Formula	Space group	System	Method	Remark	Result
Co1 Si2	Fm3̄m	freestanding nanowire (growth direction [100], diameter 0.6 nm), Co₄Si₈ per period, 12 atoms in total	RPBE on rescaled r²SCAN geometries	not checked against measurements; partly reconstructed from the ideal cut	excess energy with respect to bulk at 0 K 0.912 eV/atom; effective surface energy γ_eff at 0 K (excess energy per nominal area) 1.71 J/m^2
Mo3Al	Pm-3n	free-standing 0.48 nm diameter [100] nanowire, 6 atoms per repeat, as Al2Mo4	RPBE on rescaled r²SCAN geometries	not checked against measurements	energy per atom relative to the bulk crystal at 0 K (excess atoms referenced to Al metal) 1.862 eV/atom; excess energy per unit nominal surface area at 0 K with metallic aluminum as the reference for surplus atoms 2.34 J/m^2
As1 Nb1	I4₁md	freestanding nanowire (growth direction [110], diameter 0.61 nm), Nb₄As₄ per period, 8 atoms in total	r²SCAN	not checked against measurements; partly reconstructed from the ideal cut	excess energy with respect to bulk at 0 K 0.682 eV/atom; effective surface energy γ_eff at 0 K (excess energy per nominal area) 0.93 J/m^2
Al1 Rh1	Pm3̄m	free-standing (110) slab, 1.89 nm thick,, number of atomic layers N = 9	PBEsol on rescaled r²SCAN geometries	not checked against measurements	excess energy with respect to bulk at 0 K 0.175 eV/atom; effective surface energy γ_eff at 0 K (excess energy per nominal area) 2.02 J/m^2
PtAl	P213	free-standing 1.69 nm thick (111) film, 24 atomic layers, unlike faces with the top one Pt-terminated and cut 0.87 Å above the next Al layer	RPBE on rescaled r²SCAN geometries	not checked against measurements	excess energy with respect to bulk at 0 K 0.183 eV/atom; effective surface energy γ_eff at 0 K (excess energy per nominal area) 1.67 J/m^2
RuAl	Pm-3m	free-standing 0.48 nm diameter [100] nanowire, 4 atoms per repeat, as Al2Ru2	r²SCAN	not checked against measurements	excess energy with respect to bulk at 0 K 1.927 eV/atom; effective surface energy γ_eff at 0 K (excess energy per nominal area) 2.77 J/m^2
TiSi2	Fddd	free-standing 0.41 nm thick (010) film, with a the shortest axis and c the longest, 6 atomic layers, both faces Si-terminated and cut 0.72 Å above the next Ti layer	r²SCAN	not checked against measurements; partly reconstructed from the ideal cut	excess energy with respect to bulk at 0 K 0.727 eV/atom; effective surface energy γ_eff at 0 K (excess energy per nominal area) 1.71 J/m^2
WSi2	I4/mmm	free-standing 1.65 nm diameter [100] nanowire, 51 atoms per repeat, as W17Si34	r²SCAN	not checked against measurements; magnetic here, unlike the bulk, perhaps spuriously	excess energy with respect to bulk at 0 K 0.555 eV/atom; effective surface energy γ_eff at 0 K (excess energy per nominal area) 2.73 J/m^2
W	Im3̄m	free-standing (111) slab, 0.73 nm thick,, number of atomic layers N = 8	PBEsol on rescaled r²SCAN geometries	not checked against measurements	excess energy with respect to bulk at 0 K 1.095 eV/atom; effective surface energy γ_eff at 0 K (excess energy per nominal area) 4.06 J/m^2
Al	Fm3̄m	free-standing (100) slab, 1.2 nm thick,, number of atomic layers N = 6	PBEsol on rescaled r²SCAN geometries	not checked against measurements	excess energy with respect to bulk at 0 K 0.181 eV/atom; effective surface energy γ_eff at 0 K (excess energy per nominal area) 1.08 J/m^2
Os	P6₃/mmc	free-standing (101̄0) slab, 1.19 nm thick,, atomic layers: 10, termination: Os (both surfaces), as-cut outer layer spacing: 0.79 Å	r²SCAN	not checked against measurements; magnetic here, unlike the bulk, perhaps spuriously	excess energy with respect to bulk at 0 K 0.538 eV/atom; effective surface energy γ_eff at 0 K (excess energy per nominal area) 3.64 J/m^2
Ru	P6₃/mmc	free-standing (0001) slab, 2.99 nm thick,, number of atomic layers N = 14	r²SCAN	not checked against measurements	excess energy with respect to bulk at 0 K 0.161 eV/atom; effective surface energy γ_eff at 0 K (excess energy per nominal area) 2.84 J/m^2